Calculated properties

Hf2ZrNi4Si4 (space group Immm) by optB88-vdW (remark: doubtful: it includes the strain energy of another functional's geometry) → formation energy -0.82 eV per atom
ScMnGe (space group P4/nmm) by PBEsol → formation energy -0.60 eV per atom
tetragonal IrRhIn4 (space group P4/mmm) by HSE06 (remark: doubtful: it includes the strain energy of another functional's geometry) → formation energy -0.37 eV per atom
tetragonal FeCoGa (space group I4mm) by PBEsol → formation energy -0.15 eV per atom
TiNiPtAl (space group F-43m) by PBEsol → formation energy -0.81 eV per atom
hexagonal Sc3BN4 (space group P-6m2) by LDA (remark: doubtful: it includes the strain energy of another functional's geometry) → formation energy -1.26 eV per atom
Cs4CrS4 (space group I-42m) by MS2 (remark: doubtful: it includes the strain energy of another functional's geometry) → formation energy -1.17 eV per atom
La4ZnAg2Ga (space group R3m), R3m order with 75% unlike pairs by BEEF-vdW (remark: doubtful: it includes the strain energy of another functional's geometry) → formation energy -0.37 eV per atom
monoclinic SnMoSe4 (space group C2/m) by revTPSS (remark: doubtful: it includes the strain energy of another functional's geometry) → formation energy -0.33 eV per atom
orthorhombic TiNbPtSi3 (space group Amm2) by optB88-vdW (remark: doubtful: it includes the strain energy of another functional's geometry) → formation energy -0.44 eV per atom
tetragonal TlLiHgTe2 (space group I-4m2) by r2SCAN → formation energy -0.53 eV per atom
CsIrS2 (space group P63/mmc) by RPA@r2SCAN → formation energy -0.87 eV per atom
orthorhombic SrPbOSe2 (space group Pnma) by r2SCAN+rVV10 → formation energy -1.35 eV per atom
orthorhombic In2B2N3P (space group Imm2) by PBEsol → formation energy 0.00 eV per atom
orthorhombic ordered Hf0.5Zr0.25Ti0.25N (space group Pmmm) by r2SCAN → formation energy -1.89 eV per atom
cubic Rb2NaNF6 (space group Fm-3m) by PET-MAD-S 1.6 (machine-learned potential) → formation energy -1.73 eV per atom
orthorhombic Y2PbSi (space group Amm2) by MACE-MPA-0 (machine-learned potential) → formation energy -0.58 eV per atom
rhombohedral TiScBr6 (space group R-3) by optB88-vdW → formation energy -1.85 eV per atom
ZnMoN2 (space group P63mc) by vdW-DF3-opt1 → formation energy -0.52 eV per atom
rhombohedral ordered Cd0.2Hg0.2Zn0.6O (space group R3m) by PBEsol → formation energy -1.10 eV per atom
tetragonal Hf2AuAl (space group I4/mmm) by PET-MAD-S 1.6 (machine-learned potential) → formation energy -0.44 eV per atom
tetragonal ordered Mg0.5Hg0.5PbAs2 (space group I-4) by PBEsol+D3 (remark: doubtful: it includes the strain energy of another functional's geometry) → formation energy 0.02 eV per atom
tetragonal CsTl2NbS4 (space group I-42m) by r2SCAN → formation energy -1.03 eV per atom
CaVAsO6 (space group P312) by vdW-DF (remark: doubtful: it includes the strain energy of another functional's geometry) → formation energy -2.11 eV per atom
In4NAs3 (space group Pmm2) by r2SCAN → formation energy -0.21 eV per atom
orthorhombic Pd2Au2In3Sn (space group Pmm2) by PET-OMat-S (machine-learned potential) → formation energy -0.34 eV per atom
tetragonal PbAl2S4 (space group I422) by PBEsol → formation energy -0.95 eV per atom
Ag2N2C2SO (space group Pm) by rev-vdW-DF2 → formation energy 0.00 eV per atom
monoclinic BaSiS3 (space group C2/m) by PBEsol → formation energy -1.39 eV per atom
cubic GeC2P4 (space group Pn-3m) by PBEsol → formation energy 1.49 eV per atom
monoclinic Hf3Ta4N7 (space group C2/m) by LDA (remark: doubtful: it includes the strain energy of another functional's geometry) → formation energy -1.69 eV per atom
orthorhombic KAlTe2 (space group Immm) by SCAN+rVV10 → formation energy -0.80 eV per atom